Computed values

According to HSE06, S incorporated on the P sublattice (S_P) (site 2 of 2) in In8N3P2As3 [Pm] (site fraction 1/4) (remark: doubtful: it includes the strain energy of another functional's geometry) has a substitution energy of -1.13 eV.
At the r2SCAN+rVV10 level, Pd incorporated on the Pt sublattice (Pd_Pt) in RuPtAl2 [P4/mmm] (site fraction 1/8) shows a substitution energy of 0.41 eV.
According to BEEF-vdW, Ti substituting for Ta in Ta2V3Rh [P63/mmc] (1 in 12) (remark: doubtful: it includes the strain energy of another functional's geometry) has a substitution energy of 0.07 eV.
According to BEEF-vdW, P incorporated on the Te sublattice (P_Te) (3-fold site) in Sb4Te3 [R-3m] (site fraction 1/12) has a substitution energy of 0.62 eV.
At the r²SCAN level, Ca incorporated on the Mg sublattice (Ca_Mg) in MgCeNi4 [F-43m] (site fraction 1/8) (remark: doubtful: it includes the strain energy of another functional's geometry) shows a substitution energy of 0.71 eV.
According to optB88-vdW, Se incorporated on the O sublattice (Se_O) in infinite-layer BaCuO2 (site fraction 1/16) (remark: doubtful: it includes the strain energy of another functional's geometry) has a substitution energy of 3.64 eV.
At the vdW-DF-C09 level, Br substituting for F in RbCl2F [Cm] (1 in 9) (remark: doubtful: it includes the strain energy of another functional's geometry) shows a substitution energy of 1.56 eV.
According to r²SCAN, Ag incorporated on the Pd sublattice (Ag_Pd) in ZrPd2Au [I4/mmm] (site fraction 1/16) has a substitution energy of 1.16 eV.
According to HSE06, Cd substituting for Ag in AgCNS [Pnnm] (1 in 8) has a substitution energy of 0.94 eV.
At the PBEsol level, Zr incorporated on the Hf sublattice (Zr_Hf) in Ti2Hf2MoC5 [R-3m] (site fraction 1/8) shows a substitution energy of 0.18 eV.
According to SevenNet-l3i5 (machine-learned potential), Sn incorporated on the Bi sublattice (Sn_Bi) (site 1 of 2) in Rb3KNa2Bi2 [P3m1] (site fraction 1/8) has a substitution energy of 1.18 eV.
At the r2SCAN+rVV10 level, Ge incorporated on the Ga sublattice (Ge_Ga) (site 4 of 7) in Ga7AlSe5S3 [P3m1] (site fraction 1/21) shows a substitution energy of 2.06 eV.
At the r²SCAN level, Co incorporated on the Pd sublattice (Co_Pd) (site 4 of 4) in Sc3Pd7 [P-1] (site fraction 1/21) (remark: doubtful) shows a substitution energy of 1.37 eV.
According to r²SCAN, P substituting for N (next to 3 Hf and 3 Nb) in HfNbN2 [P-6m2] (1 in 24) (remark: doubtful: two programs disagree under PBEsol) has a substitution energy of 3.59 eV.
According to PBEsol, Pb incorporated on the In sublattice (Pb_In) in In2Se [P-3m1] (site fraction 1/18) has a substitution energy of 0.26 eV.
According to r²SCAN, Mn incorporated on the Rh sublattice (Mn_Rh) in CaRhN [P4_2/mmc] (site fraction 1/8) has a substitution energy of -0.46 eV.
At the PBEsol level, Cs incorporated on the Ba sublattice (Cs_Ba) in BaIrGe [P2_13] (site fraction 1/8) shows a substitution energy of 2.04 eV.
According to HSE06, Al substituting for Ga (4-fold site) in Y2Ir4NiGa3 [C222] (1 in 9) (remark: doubtful: it includes the strain energy of another functional's geometry) has a substitution energy of -0.49 eV.
At the rMS-RPBEl level, Al substituting for Sn (next to 6 Se) in Sn2Ge2S3Se5 [P3m1] (1 in 6) (remark: doubtful: it includes the strain energy of another functional's geometry) shows a substitution energy of -0.90 eV.
At the PBEsol level, Ag incorporated on the Ni sublattice (Ag_Ni) in Y5NiPb3 [P6_3/mcm] (site fraction 1/4) shows a substitution energy of 0.23 eV.
According to SevenNet-0 (machine-learned potential), Ni incorporated on the Cr sublattice (Ni_Cr) in CrRh3 [Pm-3m] (site fraction 1/8) has a substitution energy of 0.82 eV.
At the PBEsol level, Y incorporated on the Pt sublattice (Y_Pt) in cooperite (PtS) (site fraction 1/16) shows a substitution energy of -2.60 eV.
At the HSE06 level, Co incorporated on the Fe sublattice (Co_Fe) in MnFe3Si4 [R3] (site fraction 1/12) (remark: doubtful: it includes the strain energy of another functional's geometry) shows a substitution energy of -1.00 eV.
According to HSE06, Sb incorporated on the Si sublattice (Sb_Si) (4-fold site) in La2Pd4AgSi3 [P-4m2] (site fraction 1/12) has a substitution energy of -0.92 eV.